LaPdGeP in P4/nmm, (100) surface, 6.2 Å film | HSE12s | calculated Eg: 0.00 eV
Ir4Bi3AsS4 in R3, No. 146 | DFT (PBEsol) | aggregate compressional wave velocity VP: 4.699 km s⁻¹ | speed of sound (shear waves, polycrystal): 2.648 km s⁻¹ | ΘD (elastic): 331.7 K
RuPt in P4/nmm | DFT (r2SCAN) | heat of formation: -0.04 eV/atom
magnetite (Fe3O4) in Fd-3m, No. 227, silicon at the oxygen position, 6.25% Si | DFT (PBEsol) (remark: doubtful: the cells may be in different spin or electronic states, so their differences needn't come from the stated change) | DOS near EF (about ±0.4 eV): 0.844 states/eV per atom | spin polarization P close to the Fermi level: -56.06 % | net magnetic moment of the simulation cell (spin only): 29.86 Bohr magnetons | maximum local spin moment: 3.619 Bohr magnetons
TaRhZn2 in Cmm2, No. 35 | PET-MAD-S 1.6 (machine-learned potential) (remark: doubtful: it relaxed to a cell whose proportions differ from the given one's by over 8%) | bulk modulus: 136 GPa
CaMnRuSi2(100) surface in I-4m2, No. 119, 6.0 Å film | DFT (PBEsol) (remark: doubtful) | spin polarization P close to the Fermi level: -19.15 %
La2YGa6 in R-3m, No. 166 | DFT (r2SCAN) | heat of formation: -0.80 eV/atom
Rb2TlBr3(010) surface in Immm, No. 71, 10.1 Å film | DFT (PBEsol) | specific surface energy: 0.10 J m⁻²
CaMnF6 in R-3, No. 148, copper at the calcium position, 1 in 4 | DFT-LDA (remark: doubtful: it includes the strain energy of another functional's geometry) | substitution energy E_sub: 8.56 eV
SrYSe2F in P4/nmm, No. 129 | mBEEF (remark: doubtful) | hole conductivity effective mass (directional harmonic mean): 1.258 m_0
LaPdZn in P31m, No. 157, yttrium at the lanthanum position, 1 in 9 | hybrid DFT (HSE06) | DOS near EF (about ±0.4 eV): 0.568 states/eV per atom
AuAg3In8(111) surface in Pm-3m, No. 221, 7.6 Å film | hybrid DFT (HSE06) | calculated Eg: 0.00 eV
K2IrBr6 in C2/m, No. 12, neutral potassium vacancy defect, 36-atom cell | hybrid DFT (HSE06) (remark: doubtful) | net magnetic moment of the simulation cell (spin only): 5 Bohr magnetons
BiIn2SbTe6 in Pm, No. 6, freestanding sheet, 1 layer | PBEsol+D3 (remark: doubtful) | E_vac − E_VBM: 4.84 eV
Ca6ZnAl in I4/mmm, (100) surface, 7.9 Å film | r²SCAN+rVV10 (remark: doubtful) | DOS near EF (about ±0.2 eV): 0.975 states/eV per atom
Fe6Ga in R-3m | PBEsol+DMFT | max. long-lived d moment (PM state): 2.210 Bohr magnetons | max. d-shell μ_inst: 2.554 Bohr magnetons
Mg5Sc3 in Cmmm, No. 65, tantalum at the scandium position (14-fold site), 1 in 12 | r²SCAN+rVV10 | DOS near EF (about ±0.4 eV): 0.763 states/eV per atom
KPbP(11-20) surface in P63mc, No. 186, 6.2 Å film | HISS | calculated Eg^dir: 1.067 eV
Ba2BiAs5 in Cm, No. 8 | MACE-MPA-0 (machine-learned potential) | bulk modulus: 32 GPa
ZrInSb2(010) surface in Amm2, No. 38, 5.9 Å film | AM05 | electron work function: 3.92 eV
Mo5Se8Te2 in Cm, No. 8 | DFT-LDA (remark: doubtful: it includes the strain energy of another functional's geometry) | heat of formation: -0.57 eV/atom
Li3AcP2 in P-3m1, No. 164 | HISS | bulk modulus: 58 GPa
LaYCu4Si4 in Cmmm, No. 65 | MACE-MPA-0 (machine-learned potential) | bulk modulus: 107 GPa
RhCo4(10-11) surface in R-3m, No. 166, 8.8 Å film | DFT-LDA | magnetization M: 1.41 μB per atom
Bi4Sb2S2Te7 in P1, No. 1, freestanding sheet, 1 layer | HSE06+D3(BJ) (remark: doubtful: it includes the strain energy of another functional's geometry) | heat of formation: -0.08 eV/atom
LuIrAl in P-62m, No. 189, tin at the aluminum position, 11.1% Sn | OFR2 | DOS near EF (about ±0.4 eV): 0.518 states/eV per atom
Co7ReFe8 in Fd-3m, far pair | r²SCAN+rVV10 | DOS near EF (about ±0.4 eV): 0.463 states/eV per atom | spin polarization P close to the Fermi level: -26.84 % | net magnetic moment of the simulation cell (spin only): 73.53 Bohr magnetons | maximum local spin moment: 3.144 Bohr magnetons
Sc4CSe3 in Cmmm, No. 65 | HISS | volume per atom: 18.3 Å3/atom
HfTa2TiSe8, P substituting for Se (site 1 of 8) in a sheet, 1 in 32 | DFT (r2SCAN) (remark: doubtful: the cells may differ in a second way, such as a distortion that only some of them made, so their differences needn't come from the stated change) | DOS near EF (about ±0.4 eV): 0.315 states/eV per atom
Co2Pt3NiCuAu in P-1, No. 2 | MACE-MPA-0 (machine-learned potential) | volume per atom: 14.0 Å3/atom
WMoGe2(11-20) surface in P-6m2, No. 187, 6.3 Å film | DFT (r2SCAN) | DOS near EF (about ±0.2 eV): 0.584 states/eV per atom
Ti4Mn16AlGa3 in P-43m | vdW-DF2 (remark: doubtful: the result may owe much to the strain of another method's geometry) | DOS near EF (about ±0.4 eV): 1.331 states/eV per atom